Computed values

SnPd2Th2 [P4/mbm, #127] | DFT (PBEsol) | magnetic moment: 0.0 Bohr magnetons per atom
MoFeF6 [R-3, #148] | r²SCAN+U | volume: 13 Å^3/atom